Computed values

1. amorphous InGaZnO4, Zn atom (bonded to 4 O; 3.24 Å from the defect) at interstitial H (charge -1; as a hydroxyl; nearest metals Zn at 2.4 Å, Zn at 2.4 Å, Zn at 2.5 Å, In at 2.7 Å and Ga at 2.8 Å): LAK on r²SCAN geometries (remark: such values missed their lab check; a learned potential made the glass; metals trap two of the electrons, and in HSE06 such forms are almost never as stable as charge +1; includes a lasting rearrangement of the glass) ⁶⁷Zn quadrupole coupling constant (C_Q) 28.0 MHz
2. initially bare α-quartz SiO2(0001), closed by siloxane bridges, after adsorbing 3.5 HF per nm², reaction HF(g) → HF(surface, split or whole), 1.44 nm² cell: HSE06//r²SCAN+rVV10 (remark: not checked against measurements; a rebuilt layer, which a real surface needn't reach) avg. reaction energy, zero to current coverage -1.11 eV, mean energy change of the reaction on going from 2.8 nm⁻² to this coverage -0.99 eV